PBEsol on HSE06 geometries predicts that a Ge<sub>Al</sub>-v<sub>Al</sub> pair in α-aluminium oxide (R-3c, No. 167) (charge -1, spin 1/2, about C1 symmetry, nucleus: Al with 6 O at 1.91 to 1.93 Å, part of the defect, 3.75 Å from the atom with the most spin) has a ²⁷Al quadrupolar coupling constant of 3.60 MHz and a Voronoi atomic spin population ρ of 0.000 electrons.
r2SCAN on HSE06 geometries gives B<sub>Al</sub> in aluminum nitride (AlN) (charge +1, spin 1/2, about Cs symmetry, nucleus: Al with 4 N at 1.87 to 1.90 Å, 1.9 Å from the atom with the most spin) a ²⁷Al quadrupolar coupling constant of 5.10 MHz and a Voronoi atomic spin population ρ of 0.000 electrons.